DFT results

PBEsol ΔSCF on r2SCAN+rVV10 geometries gives a surface Hf atom (bonded to 6 O, and to O of the adsorbate; 1.3 Å below the adsorbate-free surface's top heavy atom; one of 2 alike) beside intact adsorbed acetic acid on clean m-HfO2(-111) (areal coverage of 0.76 per square nanometer) (remark: its lab check passed, but had no case like this; at best metastable, as a reacted form is lower; less sure for a transition metal in a compound) a core-level Hf 4f7/2 binding-energy shift (relative to the substrate's own line) of 0.03 eV.